Simulation summary

* ThCdF6 (space group Fm-3m), with the lattice vectors of CaThF6: PET-MAD-S 1.6 (machine-learned potential) (remark: without LO-TO splitting) top optical phonon 597 cm⁻¹